Relaxed structures from a DFT study of Se on N's site at the threading mixed (a+c) dislocation in GaN (P63mc)

They can include metastable forms and reference structures, such as a clean host or a free molecule. Learned potentials proposed many of the starting structures, and made any amorphous part.

The defect in the dipole's cell (Ga336N335Se, net moment 1 μB), relaxed in r2SCAN:
672
Lattice="19.2073 -19.3712 2.4399 18.9034 19.3712 -3.2153 0 0 10.3674" pbc="T T T"
N 21.728 9.215 -1.762
N 16.988 11.995 -1.808
N 23.363 11.993 -1.774
N 20.203 11.981 -1.72
N 15.598 14.85 -1.666
N 18.815 14.763 -1.59
N 21.976 14.761 -1.6
Ga 28.049 7.448 -1.516
Ga 13.7 10.134 -1.514
Ga 15.309 7.284 -1.36
Ga 26.464 10.162 -1.369
N 20.676 17.542 -1.387
N 17.509 17.587 -1.377
Ga 24.921 7.425 -1.206
Ga 16.917 10.116 -1.234
Ga 23.318 10.158 -1.167
Ga 24.962 12.916 -1.169
Ga 15.391 12.954 -1.227
Ga 26.622 4.719 -1.148
Ga 18.558 7.35 -1.126
Ga 21.766 7.39 -1.081
Ga 20.137 10.131 -1.122
Ga 18.617 12.897 -1.071
Ga 21.808 12.907 -1.058
Ga 23.505 4.656 -0.955
Ga 20.331 4.617 -0.919
Ga 17.273 15.713 -0.917
Ga 20.429 15.679 -0.886
Ga 28.591 2.086 -0.832
Ga 22.278 1.876 -0.661
Ga 25.428 1.936 -0.738
Ga 19.134 18.464 -0.664
Ga 35.376 1.001 -0.598
Ga 32.215 1.242 -0.613
Ga 19.125 1.83 -0.639
Ga 27.273 -0.75 -0.439
N 32.574 4.784 -0.379
N 7.094 4.648 -0.269
Ga 12.852 0.543 -0.125
Ga 34.174 3.783 -0.111
N 10.367 4.582 -0.098
N 8.869 7.403 -0.053
Ga 29.075 -3.354 0.029
Ga 9.894 0.847 0.042
Ga 3.595 0.928 0.076
Ga 6.753 0.919 0.057
N 10.533 10.221 0.12
N 29.558 4.804 0.25
N 12.129 7.326 0.242
Ga 16.773 -3.796 0.303
Ga 5.458 3.702 0.277
Ga 8.666 3.67 0.344
N 13.736 4.406 0.423
N 27.986 7.474 0.424
Ga 7.215 6.475 0.461
N 13.75 10.158 0.456
Ga 11.937 3.578 0.571
N 15.342 7.275 0.612
N 26.417 10.186 0.575
N 12.204 -4.773 0.724
Ga 31.193 4.086 0.705
Ga 10.435 6.418 0.655
N 24.897 7.423 0.739
N 16.94 10.119 0.732
N 15.431 12.97 0.737
Ga 15.393 -6.588 0.824
N 26.592 4.699 0.793
N 18.575 7.331 0.836
N 20.134 10.136 0.835
N 23.293 10.169 0.783
N 24.915 12.95 0.779
N 10.65 -7.439 0.883
Ga 31.273 -6.431 0.865
N 17.125 4.505 0.927
Ga 29.612 6.608 0.874
N 21.765 7.379 0.872
Ga 12.095 9.207 0.895
N 18.612 12.92 0.888
N 21.78 12.932 0.895
N 20.355 4.586 1.04
N 23.511 4.635 0.995
Ga 13.684 6.289 1.039
N 17.224 15.743 1.035
N 33.56 -1.605 1.088
N 28.636 2.022 1.118
Ga 28.028 9.275 1.058
Ga 13.769 12.022 1.124
N 20.385 15.715 1.065
N 7.567 -7.389 1.242
Ga 13.843 -4.06 1.181
N 25.454 1.906 1.218
Ga 15.305 9.158 1.225
Ga 12.281 -6.585 1.332
N 9.241 -4.667 1.274
N 32.246 1.339 1.326
N 15.999 1.647 1.344
N 19.149 1.787 1.318
N 22.304 1.845 1.294
Ga 26.508 6.538 1.303
Ga 24.893 9.251 1.345
N 19.088 18.504 1.29
N 30.288 -0.515 1.376
N 35.391 1.061 1.362
Ga 28.196 3.85 1.38
Ga 16.964 6.395 1.417
Ga 18.534 9.195 1.432
Ga 16.984 11.971 1.417
Ga 10.7 -9.242 1.497
N 6.191 -4.608 1.514
Ga 33.396 -3.439 1.52
N 27.273 -0.77 1.503
Ga 23.375 6.487 1.513
Ga 21.735 9.226 1.469
Ga 20.195 11.975 1.508
Ga 23.367 11.992 1.46
Ga 15.59 14.787 1.545
N 11.209 -1.984 1.566
N 21.039 -0.955 1.627
N 24.179 -0.904 1.57
Ga 15.587 3.52 1.578
Ga 20.198 6.452 1.552
Ga 18.781 14.749 1.632
Ga 21.953 14.749 1.631
N 8.079 -1.846 1.696
N 14.755 -1.36 1.696
N 17.878 -1.049 1.705
Ga 18.801 3.656 1.736
Ga 25.124 3.756 1.655
Ga 9.178 -6.504 1.785
N 4.929 -1.827 1.785
Ga 35.211 -0.809 1.807
N 12.83 0.574 1.804
Ga 21.988 3.707 1.751
N 34.148 3.87 1.824
Ga 20.646 17.522 1.841
Ga 10.842 -3.821 1.853
N 22.949 -3.702 1.889
N 26.073 -3.656 1.868
N 29.066 -3.385 1.892
Ga 32.107 -0.583 1.89
Ga 27.109 1.089 1.928
Ga 17.482 17.549 1.856
N 19.83 -3.744 1.99
N 6.776 0.946 2.01
N 9.908 0.888 1.992
N 3.619 0.95 2.031
Ga 23.937 0.968 1.999
Ga 30.356 1.477 1.989
N 23.085 -14.719 2.135
N 24.79 -6.461 2.126
Ga 7.791 -3.705 2.148
Ga 17.653 0.837 2.09
Ga 20.782 0.919 2.051
Ga 33.86 2.016 2.14
N 19.917 -14.713 2.203
N 23.263 -9.229 2.244
N 21.603 -6.489 2.16
N 16.75 -3.879 2.238
Ga 28.933 -1.559 2.231
Ga 14.651 0.583 2.245
N 5.482 3.726 2.234
N 21.635 -11.979 2.269
N 24.833 -11.966 2.252
N 20.088 -9.25 2.347
N 26.484 -9.197 2.306
N 28.038 -6.39 2.268
Ga 4.672 -3.686 2.282
Ga 22.666 -1.83 2.333
Ga 25.816 -1.769 2.278
N 8.697 3.705 2.306
N 16.791 -14.657 2.394
N 18.477 -11.97 2.432
N 18.461 -6.539 2.355
Ga 19.523 -1.879 2.413
Ga 12.88 -1.397 2.405
Ga 9.72 -0.998 2.394
N 7.236 6.492 2.42
Ga 16.376 -2.033 2.521
Ga 3.385 -0.915 2.521
Ga 6.547 -0.924 2.47
N 11.97 3.603 2.529
N 31.069 3.766 2.517
Ga 19.64 -18.439 2.558
N 16.935 -9.258 2.611
Ga 24.564 -4.583 2.598
Ga 27.752 -4.479 2.636
N 10.469 6.433 2.621
Ga 21.492 -15.676 2.74
Ga 21.436 -4.624 2.653
Ga 11.57 1.706 2.722
Ga 8.399 1.824 2.739
Ga 5.233 1.857 2.73
N 15.339 -11.937 2.75
Ga 23.217 -7.375 2.813
N 15.335 -6.559 2.763
Ga 18.361 -4.686 2.838
Ga 2.071 1.856 2.759
N 29.55 6.542 2.812
Ga 18.354 -15.664 2.854
Ga 20.068 -12.914 2.946
Ga 23.228 -12.903 2.857
Ga 21.692 -10.153 2.929
Ga 24.871 -10.122 2.901
Ga 20.074 -7.413 2.931
Ga 26.427 -7.321 2.859
N 31.402 -6.262 2.863
Ga 32.677 4.684 2.869
N 12.132 9.192 2.87
Ga 28.085 -10.103 3.039
N 13.789 -9.24 3.006
N 13.723 -3.773 2.998
Ga 7.109 4.618 2.952
N 13.743 6.294 3.018
N 27.979 9.243 2.998
Ga 18.549 -10.165 3.112
Ga 10.367 4.535 3.114
N 13.863 11.948 3.089
Ga 16.942 -12.886 3.181
N 12.209 -11.894 3.195
Ga 16.961 -7.443 3.224
Ga 29.69 -7.243 3.159
N 26.454 6.491 3.246
Ga 8.851 7.378 3.161
N 15.355 9.132 3.197
N 12.218 -6.525 3.271
Ga 15.308 -4.722 3.32
N 28.099 3.75 3.32
N 24.867 9.233 3.29
Ga 10.484 10.173 3.324
Ga 15.414 -10.146 3.444
N 10.643 -9.206 3.438
N 33.218 -3.533 3.434
N 16.997 6.369 3.382
N 18.555 9.186 3.392
N 21.732 9.213 3.421
N 17.022 11.974 3.382
N 23.368 11.993 3.409
N 15.539 3.522 3.521
Ga 29.702 4.747 3.497
N 20.191 6.426 3.509
N 23.345 6.454 3.463
Ga 12.086 7.291 3.451
N 20.216 11.977 3.463
N 15.71 14.811 3.484
Ga 13.835 -12.803 3.593
N 25.064 3.699 3.601
N 18.84 14.762 3.587
N 21.985 14.761 3.582
Ga 13.841 -7.447 3.666
N 9.117 -6.461 3.727
N 18.767 3.622 3.695
N 21.942 3.663 3.704
Ga 13.764 4.415 3.656
Ga 28.049 7.449 3.668
Ga 13.734 10.093 3.687
N 10.743 -3.735 3.788
N 35.16 -0.799 3.756
N 32.098 -0.585 3.825
Ga 15.319 7.267 3.828
Ga 26.465 10.162 3.815
N 20.678 17.544 3.796
N 17.511 17.578 3.813
Ga 12.271 -10.108 3.866
Ga 31.524 -4.413 3.919
N 27.056 1.02 3.89
N 30.294 1.355 3.932
Ga 12.355 -4.727 3.971
N 17.608 0.794 4.039
N 20.732 0.868 4.004
N 23.881 0.914 3.956
Ga 26.622 4.72 4.037
Ga 24.922 7.425 3.978
Ga 16.932 10.103 3.952
Ga 23.32 10.158 4.017
Ga 15.428 12.936 3.963
Ga 24.964 12.917 4.014
Ga 10.718 -7.417 4.129
N 7.723 -3.653 4.093
N 33.856 2.087 4.09
Ga 17.088 4.55 4.143
Ga 18.563 7.344 4.059
Ga 21.768 7.388 4.103
Ga 20.143 10.128 4.062
Ga 18.633 12.896 4.112
Ga 21.814 12.907 4.126
N 4.618 -3.644 4.231
N 25.774 -1.824 4.24
N 28.892 -1.634 4.185
N 14.613 0.553 4.177
Ga 23.506 4.656 4.23
N 22.619 -1.884 4.287
Ga 33.513 -1.692 4.312
N 12.825 -1.321 4.34
Ga 20.334 4.615 4.265
Ga 17.298 15.699 4.289
Ga 20.441 15.678 4.296
N 19.474 -1.935 4.367
N 6.489 -0.876 4.425
N 9.661 -0.944 4.353
Ga 25.43 1.937 4.449
Ga 28.591 2.092 4.352
N 19.66 -18.409 4.515
Ga 7.593 -7.387 4.484
Ga 9.271 -4.691 4.519
N 16.374 -2.114 4.47
N 3.334 -0.873 4.473
Ga 19.127 1.829 4.545
Ga 22.28 1.876 4.523
Ga 19.134 18.464 4.521
N 21.392 -4.668 4.603
N 24.554 -4.624 4.556
N 27.756 -4.552 4.608
Ga 30.316 -0.506 4.65
Ga 35.365 0.988 4.591
Ga 32.214 1.254 4.57
Ga 15.979 1.721 4.567
N 21.509 -15.653 4.694
N 11.508 1.793 4.679
N 2.023 1.896 4.711
N 5.189 1.897 4.684
N 8.36 1.873 4.694
N 18.358 -15.629 4.803
N 23.237 -12.887 4.81
N 23.199 -7.391 4.767
N 26.437 -7.344 4.824
N 18.285 -4.745 4.781
Ga 6.184 -4.621 4.75
Ga 11.157 -2.071 4.8
Ga 24.167 -0.872 4.798
Ga 27.272 -0.748 4.759
N 32.575 4.781 4.805
N 20.06 -12.897 4.894
N 21.677 -10.151 4.879
N 24.876 -10.121 4.858
N 20.029 -7.434 4.878
Ga 8.047 -1.879 4.924
Ga 14.728 -1.28 4.935
Ga 17.862 -0.989 4.928
Ga 21.022 -0.917 4.855
N 7.09 4.641 4.913
N 28.107 -10.113 5.004
Ga 29.27 -3.422 4.982
Ga 4.9 -1.848 5.014
N 16.913 -12.861 5.122
N 18.513 -10.164 5.056
N 29.738 -7.291 5.123
Ga 22.946 -3.669 5.12
Ga 26.1 -3.61 5.101
Ga 12.852 0.542 5.059
Ga 34.176 3.782 5.074
N 10.366 4.578 5.085
N 8.86 7.383 5.127
N 16.892 -7.475 5.166
Ga 19.825 -3.706 5.225
Ga 9.894 0.846 5.225
Ga 6.751 0.918 5.24
Ga 18.124 -17.488 5.273
Ga 24.779 -6.43 5.347
N 15.19 -4.815 5.256
Ga 3.593 0.927 5.26
N 10.503 10.163 5.295
Ga 19.966 -14.748 5.439
Ga 23.117 -14.746 5.364
N 15.358 -10.163 5.384
Ga 21.604 -6.462 5.391
N 29.557 4.798 5.436
N 12.128 7.318 5.425
N 13.767 -12.844 5.532
Ga 21.663 -11.988 5.503
Ga 24.84 -11.974 5.478
Ga 23.268 -9.215 5.474
Ga 26.467 -9.189 5.528
Ga 28.013 -6.369 5.482
Ga 16.775 -3.796 5.487
Ga 5.455 3.699 5.461
Ga 8.665 3.668 5.527
Ga 16.864 -14.706 5.634
Ga 20.114 -9.24 5.584
N 13.765 -7.483 5.605
Ga 18.484 -6.511 5.595
N 13.739 4.403 5.608
Ga 7.209 6.465 5.644
N 27.986 7.471 5.608
Ga 18.528 -11.987 5.672
N 13.735 10.172 5.659
N 12.208 -10.138 5.805
Ga 11.938 3.576 5.754
Ga 10.432 6.412 5.838
N 15.34 7.278 5.8
N 26.418 10.184 5.759
Ga 16.983 -9.269 5.854
N 12.205 -4.773 5.907
N 31.877 -4.592 5.885
Ga 31.193 4.083 5.889
N 24.899 7.419 5.924
N 16.936 10.119 5.917
N 15.395 12.973 5.932
Ga 15.404 -11.974 5.992
Ga 15.395 -6.588 6.008
Ga 31.42 -6.554 5.964
N 26.597 4.691 5.979
N 18.575 7.331 6.021
N 20.134 10.132 6.018
N 23.294 10.167 5.966
N 24.916 12.949 5.963
N 10.651 -7.439 6.067
N 17.125 4.506 6.113
Ga 29.612 6.604 6.058
N 21.767 7.377 6.056
Ga 12.087 9.198 6.078
N 18.609 12.914 6.072
N 21.78 12.93 6.08
N 33.549 -1.637 6.239
N 20.357 4.585 6.224
N 23.517 4.629 6.18
Ga 13.683 6.288 6.223
Ga 28.028 9.273 6.242
N 17.277 15.732 6.244
N 20.404 15.713 6.25
Ga 13.847 -9.272 6.251
N 28.647 2.003 6.305
Ga 13.695 12.072 6.326
Ga 12.278 -11.934 6.438
N 7.569 -7.388 6.426
Ga 13.844 -4.059 6.365
N 25.471 1.887 6.406
Ga 15.295 9.17 6.409
Ga 12.282 -6.584 6.516
N 9.242 -4.666 6.457
N 35.386 1.043 6.545
N 32.248 1.318 6.512
N 16 1.647 6.528
N 19.152 1.786 6.503
N 22.31 1.842 6.479
Ga 26.51 6.533 6.487
Ga 24.894 9.248 6.528
N 19.102 18.508 6.473
Ga 33.441 -3.537 6.647
N 30.317 -0.558 6.573
Ga 28.199 3.835 6.567
Ga 16.963 6.398 6.601
Ga 18.53 9.197 6.616
Ga 16.963 11.98 6.592
Ga 23.367 11.99 6.644
Ga 10.701 -9.241 6.681
N 6.195 -4.607 6.696
N 11.21 -1.983 6.749
N 27.317 -0.831 6.703
Ga 20.198 6.452 6.736
Ga 23.378 6.483 6.697
Ga 21.735 9.224 6.653
Ga 20.191 11.971 6.69
Ga 15.576 14.831 6.713
N 21.047 -0.956 6.811
N 24.195 -0.911 6.752
Ga 15.585 3.521 6.76
Ga 25.131 3.744 6.839
Ga 18.806 14.742 6.818
Ga 21.963 14.747 6.815
N 8.079 -1.846 6.88
N 14.756 -1.36 6.88
N 17.881 -1.049 6.889
Ga 18.802 3.657 6.92
Ga 21.99 3.705 6.935
Ga 9.179 -6.504 6.968
Ga 10.843 -3.821 7.037
N 29.331 -3.564 7.023
N 4.93 -1.826 6.968
Ga 35.194 -0.839 6.997
N 12.831 0.574 6.987
N 34.148 3.863 7.007
Ga 20.653 17.521 7.023
Ga 17.491 17.551 7.027
N 22.973 -3.702 7.073
N 26.139 -3.659 7.058
Ga 32.134 -0.612 7.089
Ga 27.132 1.056 7.115
N 18.074 -17.447 7.225
N 19.839 -3.744 7.174
N 6.776 0.946 7.194
N 9.908 0.889 7.176
Ga 20.785 0.918 7.235
N 3.619 0.951 7.215
Ga 23.944 0.963 7.184
Ga 30.366 1.46 7.181
N 23.082 -14.721 7.318
N 21.604 -6.487 7.342
N 24.791 -6.462 7.305
Ga 7.793 -3.704 7.331
Ga 17.654 0.838 7.274
Ga 33.86 2.007 7.325
N 19.914 -14.716 7.387
N 24.83 -11.97 7.436
N 23.261 -9.228 7.427
N 28.029 -6.42 7.445
N 16.754 -3.879 7.422
Ga 28.987 -1.647 7.383
Ga 14.652 0.583 7.428
N 5.481 3.725 7.418
N 21.633 -11.98 7.453
N 20.088 -9.249 7.531
N 26.477 -9.206 7.489
N 18.462 -6.538 7.538
Ga 4.677 -3.686 7.465
Ga 22.674 -1.831 7.517
Ga 25.824 -1.774 7.475
N 8.696 3.705 7.49
N 16.791 -14.658 7.577
N 18.477 -11.97 7.616
Ga 30.973 -4.488 7.649
Ga 19.527 -1.879 7.596
Ga 12.881 -1.397 7.588
Ga 9.721 -0.997 7.578
N 7.233 6.488 7.604
Ga 19.636 -18.441 7.743
Ga 16.378 -2.033 7.705
Ga 3.386 -0.914 7.705
Ga 6.548 -0.923 7.654
N 11.97 3.604 7.712
N 31.071 3.758 7.702
N 16.935 -9.258 7.795
Ga 21.449 -4.622 7.836
Ga 24.591 -4.585 7.778
Ga 27.782 -4.509 7.803
N 10.467 6.434 7.805
Ga 21.489 -15.678 7.924
N 15.339 -11.938 7.934
N 15.336 -6.559 7.946
N 31.273 -6.453 7.889
Ga 11.571 1.706 7.906
Ga 8.399 1.824 7.922
Ga 2.07 1.855 7.943
Ga 5.232 1.857 7.914
Ga 18.351 -15.669 8.038
Ga 23.225 -12.906 8.04
Ga 23.216 -7.373 7.996
Ga 26.413 -7.332 8.044
Ga 18.366 -4.685 8.021
N 29.55 6.54 7.995
Ga 20.066 -12.916 8.13
Ga 21.691 -10.154 8.112
Ga 24.864 -10.127 8.085
Ga 20.075 -7.412 8.115
Ga 7.108 4.617 8.137
Ga 32.678 4.68 8.053
N 12.118 9.194 8.052
Ga 28.065 -10.135 8.223
N 13.789 -9.241 8.19
N 13.725 -3.773 8.181
N 13.74 6.299 8.202
N 27.979 9.242 8.182
Ga 18.549 -10.165 8.296
Ga 29.634 -7.338 8.34
Ga 10.367 4.535 8.298
Ga 8.847 7.375 8.348
N 13.739 12.045 8.312
Ga 16.942 -12.887 8.365
N 12.208 -11.897 8.379
Ga 16.962 -7.442 8.408
N 26.454 6.49 8.429
N 15.331 9.163 8.379
N 12.219 -6.525 8.455
Ga 15.31 -4.722 8.503
N 33.465 -3.392 8.513
N 28.1 3.745 8.504
N 24.865 9.233 8.474
Ga 10.47 10.169 8.516
Ga 15.414 -10.146 8.627
N 10.644 -9.207 8.621
N 16.989 6.38 8.566
N 23.343 6.454 8.647
Ga 12.083 7.296 8.635
N 18.544 9.196 8.576
N 15.537 3.525 8.703
Ga 29.703 4.745 8.679
N 20.187 6.43 8.693
Ga 13.835 -12.804 8.777
Ga 13.841 -7.447 8.85
N 25.063 3.697 8.784
Ga 13.764 4.419 8.839
N 9.117 -6.461 8.911
N 35.188 -0.764 8.946
N 18.764 3.626 8.878
N 21.94 3.664 8.888
Ga 12.271 -10.11 9.05
N 10.745 -3.735 8.971
N 32.116 -0.595 9.029
N 23.879 0.912 9.139
N 27.054 1.013 9.068
N 30.288 1.334 9.113
Ga 12.356 -4.727 9.154
N 17.606 0.795 9.223
N 20.73 0.868 9.187
Ga 10.718 -7.418 9.312
N 7.726 -3.653 9.276
N 28.886 -1.684 9.33
N 33.854 2.089 9.274
Ga 17.083 4.556 9.325
N 4.625 -3.645 9.415
N 25.765 -1.829 9.427
N 14.613 0.554 9.361
N 19.471 -1.935 9.55
N 22.615 -1.885 9.47
Ga 33.554 -1.722 9.461
N 12.825 -1.32 9.523
N 9.662 -0.943 9.536
N 6.491 -0.875 9.608
N 19.659 -18.41 9.698
Ga 7.594 -7.388 9.668
Ga 9.273 -4.692 9.702
N 24.535 -4.632 9.73
N 16.373 -2.114 9.654
N 3.34 -0.872 9.658
N 21.385 -4.67 9.784
N 27.732 -4.563 9.757
Ga 30.312 -0.535 9.818
Ga 15.978 1.722 9.75
N 21.508 -15.654 9.877
Ga 6.188 -4.622 9.934
N 11.507 1.794 9.863
N 2.027 1.898 9.895
N 5.192 1.9 9.868
N 8.361 1.875 9.878
N 18.356 -15.634 9.986
N 23.235 -12.888 9.994
N 24.871 -10.123 10.042
N 23.192 -7.394 9.951
N 26.422 -7.347 10.009
N 18.282 -4.746 9.964
Ga 11.157 -2.071 9.984
Ga 21.019 -0.917 10.039
Ga 24.162 -0.872 9.986
N 20.058 -12.899 10.078
N 21.674 -10.153 10.062
N 20.026 -7.436 10.062
Ga 8.049 -1.879 10.107
Ga 14.727 -1.28 10.119
Ga 17.86 -0.988 10.112
N 18.512 -10.166 10.24
N 28.095 -10.124 10.19
Ga 4.903 -1.848 10.198
N 16.912 -12.864 10.305
N 16.89 -7.476 10.35
N 29.689 -7.323 10.328
Se 31.354 -4.213 10.26
Ga 22.937 -3.671 10.304
Ga 26.072 -3.623 10.285
N 15.188 -4.816 10.439
Ga 19.821 -3.706 10.409
Ga 18.119 -17.495 10.455
Ga 23.116 -14.747 10.548
Ga 24.769 -6.432 10.535
Ga 19.964 -14.751 10.622
N 15.357 -10.164 10.568
Ga 21.6 -6.462 10.575
N 13.767 -12.847 10.716
Ga 21.662 -11.99 10.687
Ga 24.838 -11.976 10.662
Ga 23.264 -9.217 10.658
Ga 26.462 -9.191 10.712
Ga 27.994 -6.369 10.67
Ga 16.863 -14.71 10.818
Ga 20.112 -9.241 10.768
N 13.764 -7.483 10.789
Ga 18.482 -6.511 10.779
Ga 18.527 -11.989 10.855
N 12.207 -10.14 10.988
Ga 16.982 -9.27 11.037
Ga 15.403 -11.976 11.176
Ga 13.846 -9.272 11.434
Ga 12.278 -11.936 11.622
N 18.084 -17.437 12.408
